Calculated properties

With HSE06 hybrid DFT, we obtain for GaSbAs2 in #166 a lowest optical phonon at the zone centre (negative if imaginary) of -32.53 cm⁻¹.
With DFT (PBEsol), we obtain for ordered Ta0.5Nb0.5N in #51 a lowest optical phonon at the zone centre (negative if imaginary) of 135.5 cm⁻¹, an electron-phonon coupling constant λ of 0.185 and an electrons' mean free path at 300 K of 14.11 nm.